| compound | symmetry | system | theory | result |
|---|---|---|---|---|
| MgSe4Zn3 | P-43m, cubic | Re-on-Zn substitution, ordered phase of the alloy | DFT (r2SCAN) | rhenium Bader net charge at a total defect charge of +3 1.07 e; rhenium Bader net charge at a total defect charge of +2 0.97 e; rhenium Bader net charge at a total defect charge of -1 0.56 e |
| Ge4S3Se | P-1, triclinic | Re-on-Ge substitution, ordered alloy, 2i site coordinated by 2 S and 1 Se, mean distance 2.48 Å | r²SCAN+rVV10 | rhenium Bader net charge at a total defect charge of +1 0.89 e; rhenium Bader net charge at a total defect charge of 0 0.73 e; rhenium Bader net charge at a total defect charge of -1 0.57 e |